Simulation summary

* clean tungsten (110) surface, (cyclopentadienyl)tris(dimethylamido)hafnium adsorbed on a full inhibitor layer of aniline (bound by aniline → C6H6N* + ½ H2; 2.0 per nm²), 1.48 nm² cell: rev-vdW-DF2//r2SCAN+rVV10 (remark: not checked against measurements; its electronic state is in doubt) molecular adsorption energy (negative if bound) -0.95 eV